Crystal & Symmetry & Method & ε2 at 3 eV excluding the intraband (Drude) term & ε2 at 5 eV excluding the intraband (Drude) term \\
\hline
orthorhombic In5Cu2Sr & Immm, No. 71 & DFT (r2SCAN) & 12 & 4.0 \\